According to r²SCAN, the 119Sn Mössbauer spectrum of monoclinic CaCu₃Sn₂ (C2/m, monoclinic) has a site-averaged isomer shift δ_IS (CaSnO₃ or SnO₂ reference) of 1.83 mm/s.